Calculations on Y2Te3 [Fddd] with DFT (PBEsol) yield a lowest optical phonon at the zone centre (negative if imaginary) of 33.98 cm⁻¹.